Simulation summary

RPBE predicts that Re migration along the Σ5 (210)[001] symmetric tilt grain boundary in fcc Rh (remark: the same calculation in r2SCAN missed its lab check; not relaxed in its magnetic state) has an energy change on segregation from the lowest-energy site in bulk Rh (negative if energetically favourable) of -0.09 eV.